Compound, Space group, System, Theory, Remark, Result
melilite-type CuBa₂Ge₂O₇, -, "P_O (next to 2 Ge), sublattice concentration 1/28", DFT (PBEsol), doubtful, substitution energy E_sub 5.31 eV
HgCd₆SeTe₆, R3m, "Sb_Te (site 4 of 6), sublattice concentration 1/18", AM05, doubtful: it includes the strain energy of another functional's geometry, substitution energy E_sub 1.08 eV
AlAu₄, I4/m, "Hᵢ⁰, 25-atom host supercell", r2SCAN meta-GGA, -, DOS within ~0.4 eV of EF 0.251 states/eV per atom
TaHf₂S₃Te₃, Cm, "2D form, 1 monolayer", HSE06+D3(BJ), doubtful, work function 4.67 eV
AlWTa₂(110), P4/mmm, film thickness 9.4 Å, DFT (PBEsol), -, work function 4.95 eV
RhWMoTi₃, I4/mmm, -, r2SCAN meta-GGA, -, DOS within ~0.4 eV of EF 0.966 states/eV per atom; alloy formation enthalpy from the P4/mmm parent compounds Ti₃Mo₂Rh and Ti₃W₂Rh 1.827 meV/atom
Sn₂Sr, P3̄m1, "As_Sn, sublattice concentration 1/18", rev-vdW-DF2, -, calculated E_gap (HOMO-LUMO) 0.000 eV
NiCu3O6, Cmmm, "H substituting for O (4-fold site), 1 in 18", r2SCAN meta-GGA, doubtful, unit-cell edge length a 7.127 angstrom; unit cell dimension b 9.524 angstrom; unit-cell edge length c 2.847 angstrom; mean dopant–neighbour distance over the 2 closest atoms 1.670 angstrom; atomic volume change ΔΩ/Ω0 -0.901 %
CaNi2O5, Pmmn, "(100) surface, 8.9 Å film", HSE06 hybrid DFT, -, largest local spin magnetic moment μ_spin 0.868 μ_B
Na₃B₂₀, Cmmm, "V_B⁰ (site 2 of 6), 46-atom cell, B-rich growth conditions", PET-OMat-S (machine-learned potential), -, ΔEf 3.69 eV
AlPSiS, -, 2D form, HSE12s, doubtful, electron affinity 4.24 eV
Nb10Si6C, P-31m, "neutral Nb interstitial, 34-atom cell", optB88-vdW, -, DOS within ~0.4 eV of EF 0.498 states/eV per atom
Ru₂BaBP, I4mm, "V_Ba⁰, relative to the pure elements, supercell of 25 atoms", r2SCAN meta-GGA, -, ΔEf 3.36 eV
Ag₃BaSb₂(100), C2/m, film thickness 7.9 Å, DFT-LDA, doubtful: it includes the strain energy of another functional's geometry, surface energy σ 0.87 J m-2
Y₈Ge₃SbTe₄, R3̄m, "Nᵢ⁰, relative to the pure elements, supercell of 32 atoms", r2SCAN meta-GGA, -, ΔEf -0.43 eV
Ta4Nb5Rh, P4/mmm, -, PET-MAD-S 1.6 (machine-learned potential), -, V/N 17.7 Å3/atom
InPt₃(0001), P6₃/mmc, film thickness 9.2 Å, r2SCAN meta-GGA, -, DOS within ~0.2 eV of EF 1.024 states/eV per atom
Nb₂Sn₂PtS₁₀, Cm, "2D form, 1 monolayer", HISS, -, ionization potential 6.08 eV
VAgCs₂S₄(010), Fddd, film thickness 7.0 Å, HISS, -, electron affinity 2.47 eV
Zn₄S₃Se, P6₃mc, "As_Se, sublattice concentration 1/6", r2SCAN+D3(BJ)+SOC, doubtful: it includes the strain energy of another functional's geometry, substitution energy E_sub 2.14 eV
NbTiHfN₃(112̄0), P3m1, film thickness 9.3 Å, r2SCAN+SOC, -, DOS within ~0.2 eV of EF 0.451 states/eV per atom
PdRhLaP₂, P4/nmm, -, DFT (PBEsol), -, C33 254.7 GPa; C44 83.43 GPa; Poisson's ratio (Voigt–Reuss–Hill average) 0.303; aggregate compressional wave velocity VP 5.601 km/s; shear sound speed (polycrystalline) 2.980 km/s; θD^el 386.0 K
In2NP, P3m1, -, r2SCAN meta-GGA, -, unit-cell edge length a 3.846 angstrom; unit-cell edge length c 19.05 angstrom
Rh₃W, P6₃/mmc, "Fe_W, sublattice concentration 1/6", HSE06 hybrid DFT, -, DOS within ~0.4 eV of EF 0.512 states/eV per atom; spin polarization near EF 15.22 %; M_tot per cell 6.798 μ_B; largest local spin magnetic moment μ_spin 3.804 μ_B